First-principles data

thermal ALD, film: NbSi₂, starting surface: NbSi₂(10-12), Si-terminated, pulse sequence: Nb(CH₃)₃Cl₂, Si₂Cl₆, H₂, doses: 10 Pa for 2 s then 100 Pa for 10 s then 100 Pa for 10 s, with 5 s purges
functional: a mean-field microkinetic model on RPBE//rev-vdW-DF2 (worse than guessing on published processes)
remark: this model missed its lab check; the model has no sink for the precursor's carbon, so any that stays limits growth; some by-products' volatility is assumed; saturation is unsure, as dense layers rebuild the surface; no growth of NbSi2; that may be false, as this functional puts deposition too far uphill
net Nb growth per cycle (400 °C): 0.00 atoms/nm²
net Si growth per cycle (400 °C): 0.00 atoms/nm²